DFT results

crystal & case & theory & remark & result \\
\hline
AlN(0001), with three F for every four top Al atoms & reaction AlCl2* + F* + HCl(g) → AlCl3* + HF(g) at a top Al atom (originally bonded to 3 N and 3 F), 1.33 nm² slab cell & rev-vdW-DF2//r2SCAN+rVV10 & not checked against measurements; the polar slab has an unscreened field & energy of reaction for ligand uptake 0.02 eV \\
wurtzite AlN with 8.33% Y on the cation sublattice, the Y atoms filling neighboring basal planes in turn & unstrained Al$_{44}$Y$_{4}$N$_{48}$ supercell & r2SCAN & - & static dielectric constant perpendicular to c at fixed strain 8.60; low-frequency dielectric constant for E ∥ c, clamped cell 9.81 \\
MoOCl3 adsorbed on Si-terminated Mo3Si(110) & - & r2SCAN+rVV10//rev-vdW-DF2 & the same calculation in rev-vdW-DF2 missed its lab check on binding energies & adsorption free energy in the harmonic approximation at 200 °C and 10 Pa -1.66 eV; adsorption free energy in the harmonic approximation at 300 °C and 10 Pa -1.33 eV; adsorption free energy in the harmonic approximation at 400 °C and 10 Pa -1.02 eV \\
α-cristobalite SiO$_{2}$(101) terminated by 4.9 non-geminal single silanol groups per nm² & reaction O-Hf(MeCp)2(OMe)* + O3 → O-Hf(MeCp)(OMe)(MeCpO3)* (oxidant's insertion; following O-H* + Hf(MeCp)2Me(OMe) → O-Hf(MeCp)2(OMe)* + CH4; the grafted Hf is bonded to one O of the surface), in-plane supercell area 1.63 nm² & HSE06-D3(BJ)//r2SCAN+rVV10 & not checked against measurements; one determinant describes ozone poorly & energy barrier measured from an intermediate 0.09 eV; E$_{TS}$ relative to separated reactants -0.17 eV; reverse reaction barrier 0.87 eV; maximum uphill energy along the reaction pathway, from any state to any later one 0.09 eV \\
asymmetric 29° grain boundary (3 -1 0)/(-1 1 0) in δ-Ni2Si & - & r2SCAN + Landauer transport & this method missed its lab check on pure metals' clean boundaries; may depend on the cell's size; a form of nearly equal energy has another resistance; may not be converged & areal resistance 2.28 fΩ m²; mean electron reflection probability for incidence from the (3 $\bar{1}$ 0) grain 59.5 %; mean electron reflection probability for incidence from the ($\bar{1}$ 1 0) grain 61.3 %; ballistic Landauer conductance per unit area 0.2654 ×10¹⁵ S/m² \\
clean AlN(11-20) & neutral Si atom on Al's site, 1.07 nm² cell & HSE06-D3(BJ)//r2SCAN+rVV10 & r2SCAN+rVV10 missed its lab check; includes a rearrangement of the surface; the reference has a trapped carrier, so it depends on that one's depth & segregation energy from the fifth atomic layer to the fourth atomic layer (negative if favourable) -0.23 eV \\
amorphous InGaZnO4 (cooled at 270 K/ps) & 11 O atoms (those within 4 Å of the defect) at an O vacancy (charge +2; the missing O was bonded to 1 In, 1 Ga and 1 Zn; nearest metals Zn at 1.7 Å, In at 2.1 Å, Ga at 2.9 Å, Zn at 3.2 Å and Zn at 3.5 Å) & r2SCAN & not checked against measurements; a learned potential made the glass; includes a lasting rearrangement of the glass; without the cell's charged background, about 0.2 eV higher per unit of positive charge & mean initial-state chemical shift in O 1s binding energy with respect to the same sites in the defect-free host 0.49 eV \\
the gas-phase dissociation Te(tBu)F → Te(tBu) + F & - & r2SCAN-D4//ωB97X-D3(BJ) & not checked against measurements & bond dissociation energy D_0 3.61 eV \\
Sc,Ta co-doped antipolar orthorhombic Pbca ZrO$_{2}$ with 6.25% Sc and 6.25% Ta on the cation sites & unstressed, disorder represented by a single Zr$_{28}$Sc$_{2}$Ta$_{2}$O$_{64}$ quasirandom cell & r2SCAN+rVV10 & - & Bader charge of Sc (average) 2.14 e; Bader charge of Zr (average) 2.69 e; Bader charge of Ta (average) 3.04 e; Bader charge of O (average) -1.34 e \\
monoclinic ZrO$_{2}$ & point defect $\mathrm{Cd_{Zr}}$, net charge -2 e & r2SCAN & - & mean Bader charge on 4 Zr atoms at 3.5 Å from the defect centre 2.65 e; QTAIM charge of a single O atom 3.6 Å away from the defect centre -1.30 e; QTAIM charge of a single Zr atom 3.9 Å away from the defect centre 2.63 e \\
aqueous cleavage of the Si-O bond of Si(OH)2-O in the ring Si(OH)2O(Si(OH)2O)3 (a cluster model of SiO2) by HF2⁻ & 1 M etchant, 3 more waters treated explicitly, associative channel & PBE0-D3(BJ)/SMD//B3LYP-D4 & this method missed its lab check & ΔG(separated reactants → product complex) at 25 °C -27.2 kJ/mol \\
RuAl(110) (clean surface) & Ru atom (bonded to 6 C, and to Al of the surface) of intact adsorbed (benzene)(1,3-cyclohexadiene)ruthenium, areal coverage of 1.00 per square nanometer & r2SCAN on r2SCAN+rVV10 geometries & partly dissociated, with a bond stretched by over 18%; at best metastable, as a reacted form is lower & ground-state QTAIM charge of Ru 0.06 e; Bader charge of Ru with the core hole (hole charge included) -0.18 e; adsorbate Bader electron gain in the core-hole state (overstates charge transfer) 0.93 \\